BaZnGa [P-6m2, #187] was studied in r²SCAN (remark: doubtful: two programs disagree under PBEsol), where its resistivity ρ at 300 K equals 48 uOhm cm.
CaCu2SiS4 [I-42m, #121] (using the SrCu2SiS4 cell parameters) was studied in GGA-PBEsol, where its lowest Γ-point phonon frequency excluding acoustic modes (imaginary reported as negative) equals 59.08 cm^-1, its average high-frequency dielectric constant equals 7.470 and its orientationally averaged refractive index in the long-wavelength limit equals 2.733.
SrVNO2 [P4mm, #99] (using the SrNbNO2 cell parameters) was studied in HSE, where its highest Γ-point phonon frequency of the simulation cell equals 1092 cm^-1.
Within PET-OMat-S (machine-learned potential), Be2CdZn3Te6 [P3m1, #156] is found to have a volume per atom of 28 Å3/atom.
Within HSE06+D3(BJ), SiGeS4 [P21] is found to have a directionally averaged hole effective mass (harmonic mean) of 1.505 m₀, a highest Γ-point phonon frequency of the simulation cell of 587.3 cm^-1 and a formation energy referenced to the P21/c phases of SiS2 and GeS2 of 0.201 meV atom⁻¹.
Within OFR2, CuAuTe2 [P3m1, #156] is found to have an electronic density of states near the Fermi level (within about 0.2 eV) of 0.678 states/eV per atom and a mean Fermi speed of 5.479 10⁵ m/s.
Within LDA, Ta2Ni2Sn [Cmmm, #65] is found to have a volume per atom of 15 Å3/atom.
ordered Ta0.5Nb0.5Al3 [P4/mmm, #123] (using the TaNbW6 cell parameters) was studied in PET-OMat-S (machine-learned potential), where its lowest Γ-point phonon frequency excluding acoustic modes (imaginary reported as negative) equals -137.5 cm^-1.